DFT results

Compound & Space group & Method & Result \\
\hline
orthorhombic LiPbMnO$_4$ & Imma & r2SCAN+U & m$_e$* (DOS) 0.42 mₑ; N$_C$ (300 K) 6.7e+18 cm⁻³; energy separation to the next conduction band of the same spin 1.19 eV; effective hole mass 2.5 mₑ; hole density-of-states effective mass 3.8 mₑ; hole effective density of states (Nv) at 300 K 1.9e+20 cm⁻³ \\
LaAl2C2 & P-3m1 & r2SCAN & reflection dip wavelength λ$_{dip}$ 620 nm; reflectivity at the bottom of the spectral dip 27 % \\
LaGaAl & C2/m & r2SCAN & interband contribution to ε$_2$ at 3 eV 17; interband contribution to ε$_2$ at 5 eV 8.0 \\
tetragonal CaLaPd$_5$Ga$_2$ & P4/mmm & r2SCAN & volume-normalised absorption cross-section of a small spherical particle in water over 400–700 nm 19 μm²/μm³; volume-normalised absorption cross-section of a small spherical particle in water over 700–1350 nm 6.6 μm²/μm³ \\
monoclinic Ba$_4$GaI$_2$Br & P2/m & r2SCAN+rVV10 & bare intraband plasma frequency ħω_p 1.78 eV; smallest principal Drude plasma energy ħω_p 1.68 eV; lowest plasmon frequency 10.31 eV; fraction of incident sunlight absorbed by an opaque specimen 67 %; fraction of daylight transmitted by a 10-nm-thick film 66 %; spectral extent of optical hyperbolicity 0.00 eV \\
monoclinic PSe$_3$Cl & P2$_1$ & r2SCAN+rVV10 & formation energy from the elements -0.2 eV per atom \\
tetragonal LaMg$_2$Ir$_2$ & I4/mmm & r2SCAN & formation energy from the elements -0.5 eV per atom \\
tetragonal CeRh$_4$B$_4$ & P4$_2$/nmc & r2SCAN & per-atom electron population of the occupied Ce(5d) states 2.2; DOS-weighted average of E − E$_F$ over occupied Ce 5d states -3.65 eV; per-atom electron population of the occupied Ce(4f) states 1.1; DOS-weighted average of E − E$_F$ over occupied Ce 4f states -0.92 eV; per-atom electron population of the occupied Rh(4d) states 8.1; DOS-weighted average of E − E$_F$ over occupied Rh 4d states -3.53 eV \\